Computed values

According to DFT (r2SCAN), Al₂Ca₃Ge₂ (Immm) has a density of 3.05 g/cm^3, a decomposition energy (negative if stable) of -12 meV per atom, an atomization energy per atom of 3.64 eV/atom and a N(EF) of 0.25 per eV per atom. According to r²SCAN+rVV10, In₂BaSiS₆ (Cc) has a magnetization M of 0.00 μB/atom. According to DFT (r2SCAN), AlCaSi (P6₃/mmc) has a compression modulus of 60 GPa. At the DFT (r2SCAN) level, SnFeZrMg (F-43m) shows a volume of 17.6 Å³/atom. According to DFT (r2SCAN), Be₂Pt₆GdRb (P6/mmm) has a density of 11.31 g/cm^3, an atomization energy per atom of 5.32 eV/atom and a N(EF) of 0.30 per eV per atom. At the r²SCAN+rVV10 level, CsAu4Sb2 (I4/mmm) shows a magnetization M of 0.00 μB/atom. At the r²SCAN+rVV10 level, ZrYTlS₆ (C2/m) shows a volume of 23.0 Å³/atom. According to r²SCAN+rVV10, Si16Sb6As32Te9 (P-3) has an enthalpy of formation of -0.07 eV/atom. At the G0W0 with the Bethe-Salpeter equation (from r²SCAN) level, Li2Si2O5 (Ccc2) shows a G0W0-BSE energy of the first direct exciton of 7.91 eV and a calculated exciton binding energy included in the optical gap of 1.18 eV. At the DFT (r2SCAN) level, LaFe2O6 (P-31m) shows a maximum local magnetic moment of 2.39 μ_B, a magnetisation μ0M of 0.11 T and an E(lowest non-FM order) − E(FM) of -46 meV per magnetic atom. At the DFT (r2SCAN) level, K3Pt2O4 (Cmcm) (remark: the magnetic order is undecided) shows a magnetization M of 0.11 μB/atom. At the r²SCAN+rVV10 level, ZnNa₂GeO₄ (I-4) shows a density of 4.04 g/cm^3 and an atomization energy per atom of 4.34 eV/atom. According to DFT (PBE), LiCs₂SbS₄ (Fddd) has a volume of 34.8 Å³/atom. According to DFT (PBE), H3B7O6S3 (R3) has a volume of 31.6 Å³/atom. At the r²SCAN+U level, CoLiF₆ (R-3) shows a maximum local magnetic moment of 1.51 μ_B, a magnetisation μ0M of 0.00 T and an E(lowest non-FM order) − E(FM) of -1 meV per magnetic atom. At the DFT (PBE) level, PbFCl-type LaSF shows a magnetization M of 0.00 μB/atom.